Calculations on an O atom (bonded to 2 Ga and 1 Zn; 3.08 Å from the defect) at an O vacancy (charge +2; the missing O was bonded to 2 Ga and 2 Zn; nearest metals Ga at 2.2 Å, Ga at 2.4 Å, Zn at 2.5 Å, Zn at 2.7 Å and Ga at 3.0 Å) in gallium zinc oxide (amorphous, 5 Ga per 1 Zn) with LAK on r²SCAN geometries (remark: such values missed their lab check; a learned potential made the glass; includes a lasting rearrangement of the glass) yield a C_Q(¹⁷O) of 5.20 MHz.
Calculations on an O atom (bonded to 3 In and 1 Zn; 3.46 Å from the defect) at interstitial H (charge +1; as a hydroxyl; nearest metals In at 2.4 Å, In at 2.7 Å, In at 2.8 Å, In at 2.9 Å and In at 3.3 Å) in amorphous In-Zn oxide (In:Zn = 2:1) with LAK on r²SCAN geometries (remark: such values missed their lab check; a learned potential made the glass) yield a C_Q(¹⁷O) of -1.47 MHz.
Calculations on an O atom (bonded to 3 In; 3.72 Å from the defect) at an O vacancy (charge +2; the missing O was bonded to 2 In and 2 Zn; nearest metals In at 2.2 Å, In at 2.3 Å, Zn at 2.4 Å, Zn at 2.8 Å and Zn at 3.0 Å) in amorphous oxide with a metal composition of In:Ga:Zn = 3:1:1 with r2SCAN meta-GGA (remark: such values missed their lab check; a learned potential made the glass) yield a C_Q(¹⁷O) of 5.17 MHz and an EFG asymmetry parameter η of 0.42.
With HSE06 on r²SCAN geometries, we obtain for an O atom (bonded to 1 Ga and 2 Zn; 2.45 Å from the defect) at an O vacancy holding one H (charge -1; as H on metal; the missing O was bonded to 1 Ga and 3 Zn; nearest metals Zn at 2.0 Å, Ga at 2.0 Å, In at 2.1 Å, Zn at 2.8 Å and Ga at 2.9 Å) in a-InGaZnO4 obtained at a quenching rate of 3 K ps⁻¹ (remark: such values missed their lab check; a learned potential made the glass; metals trap two of the electrons, and in HSE06 such forms are almost never as stable as charge +1) a C_Q(¹⁷O) of 4.90 MHz.
With r2SCAN meta-GGA, we obtain for an O atom (bonded to 3 In and 1 Zn; 2.61 Å from the defect) at an O vacancy holding two H (charge 0; as two H on metals; the missing O was bonded to 3 In; nearest metals In at 2.0 Å, In at 2.1 Å, In at 2.3 Å, In at 2.8 Å and In at 3.3 Å) in indium zinc oxide (amorphous, 5 In per 1 Zn) (remark: such values missed their lab check; a learned potential made the glass) a C_Q(¹⁷O) of 2.50 MHz and an EFG asymmetry parameter η of 0.87.
With LAK on r²SCAN geometries, we obtain for an O atom (bonded to 2 In and 2 Zn; 2.72 Å from the defect) at an O vacancy holding one H (charge +1; as H on metal; the missing O was bonded to 3 In; nearest metals In at 2.1 Å, In at 2.2 Å, In at 2.9 Å, In at 3.5 Å and Zn at 3.6 Å) in indium zinc oxide (amorphous, 1 In per 5 Zn) (remark: such values missed their lab check; a learned potential made the glass) a C_Q(¹⁷O) of -3.46 MHz.
With LAK on r²SCAN geometries, we obtain for an O atom (bonded to 3 Ga and 1 Zn; to 2 Ga and 1 Zn without the defect; 3.88 Å from the defect) at an O vacancy holding one H (charge -1; as H on metal; the missing O was bonded to 1 In and 2 Ga; nearest metals Ga at 1.6 Å, Ga at 2.2 Å, In at 2.5 Å, Ga at 2.7 Å and Ga at 3.5 Å) in amorphous In-Ga-Zn oxide (In:Ga:Zn = 2:3:1) (remark: such values missed their lab check; a learned potential made the glass; it may ionize in a larger cell; metals trap two of the electrons, and in HSE06 such forms are almost never as stable as charge +1; the sign means little, as η is near 1) a C_Q(¹⁷O) of 2.20 MHz.
Calculations on an O atom (bonded to 1 In and 2 Ga; 3.91 Å from the defect) at interstitial H (charge +1; as a hydroxyl; nearest metals Zn at 2.2 Å, Zn at 2.4 Å, Ga at 2.4 Å, Zn at 2.5 Å and Zn at 2.5 Å) in amorphous oxide with a metal composition of In:Ga:Zn = 1:3:2 with r2SCAN meta-GGA (remark: such values missed their lab check; a learned potential made the glass) yield a C_Q(¹⁷O) of 5.17 MHz and an EFG asymmetry parameter η of 0.55.